- low-density non-crystalline InGaZnO₄ (mass density 5.24 g/cm³), O atom (bonded to 1 In, 1 Ga and 1 Zn at 1.89 to 2.05 Å), defect-free, quenched sample 4: LAK on r²SCAN geometries (remark: such values missed their lab check; a learned potential made the glass) oxygen-17 quadrupolar coupling C_Q 4.43 MHz